compound & space group & system & theory & result \\
\hline
Ga$_{4}$Al$_{2}$P$_{3}$As$_{3}$ & Pm & uniaxially strained by +2.4% along [100] & DFT-LDA & direction-averaged hole mass m$_{h}$ (harmonic mean) 0.156 m0 \\
NaAlTe$_{2}$ & P$\bar{3}$m1 & - & HSE06 hybrid DFT & formation energy from the elements -0.74 eV/atom \\
paramelaconite (Cu$_{4}$O$_{3}$) & - & under biaxial strain of -0.8% in the (110) plane & r2SCAN meta-GGA & magnetic moment 0.28 μB/atom \\
TiRhCu & Cmcm & - & r2SCAN meta-GGA & formation energy from the elements -0.53 eV/atom \\